First-principles data

Within optB88-vdW, ZnMnTe₂ (space group Pmmm) ((010)-plane biaxial strain: +0.75%) is found to have a DOS within ~0.4 eV of EF of 0.246 states/eV per atom, a largest single-site spin moment (m_max) of 4.149 Bohr magnetons, an elastic strain energy of 0.988 meV/atom and an average in-plane stress (σxx + σyy)/2 (tensile > 0) of 0.802 GPa.

Mo₉CoB₆ (space group I4/m) was studied in PBE, where its magnetization M equals 0.00 μ_B/atom.

Hf₂ZrTiN₄ (space group Cm) was studied in PET-OMAD-S (machine-learned potential) (remark: without LO-TO splitting), where its highest-frequency Γ mode without LO–TO splitting equals 581 1/cm.

TiHfSi₄ (space group F222) was studied in r²SCAN, where its DOS within ~0.2 eV of EF equals 0.321 states/eV per atom.

Within HSE06@PBE, W3MoSe8 (space group P-6m2) (+0.5% biaxial strain in the (0001) plane) is found to have a computed energy band gap of 1.21 eV.

Within PBE, ZrNiAl (space group P-62m) ((11-20)-plane biaxial strain: +2%) is found to have a (11-20) out-of-plane strain of -1.860 %.

Within PBEsol, HfZrW2Mo2 (space group Imm2) is found to have a lattice parameter along the a axis of 5.306 Å, a lattice constant b of 5.356 Å, a lattice constant c of 7.538 Å, a theoretical density of 12.86 g/cm^3 and a nearest-neighbor distance averaged over all atoms of 2.812 Å.

Within PBEsol, Al2AsSb (space group C222) (-4.5% uniaxial strain along [100], other dimensions held) is found to have a nearest-neighbor distance averaged over all atoms of 2.482 Å, a d_min(Sb–first shell) of 2.605 Å and a longest Sb bond length in the first coordination shell of 2.621 Å.

Within r²SCAN, delta-AuSn (+1.5% shear, axes [0001] and [11-20]) is found to have a DOS within ~0.2 eV of EF of 0.309 states/eV per atom, a Fermi-surface average of vF of 11.83 10⁵ m/s, an elastic strain energy of 0.378 meV/atom and a shear stress of 0.365 GPa.

HfZrO₄ (space group Pc) ((100)-plane biaxial strain: -0.75%) was studied in PBE, where its lattice parameter along the a axis equals 5.196 Å, its lattice constant b equals 5.177 Å, its lattice constant c equals 5.312 Å, its theoretical density equals 7.869 g/cm^3, its nearest-neighbor distance averaged over all atoms equals 2.083 Å and its d_min(O–first shell) equals 2.046 Å.

Within PBE, ScAlN₂ (space group Cm) is found to have an electron effective mass m* of 0.79 m_e.

Lu₃ZrSe₄ (space group Pm-3m) was studied in r²SCAN, where its formation energy equals -1.62 eV atom⁻¹.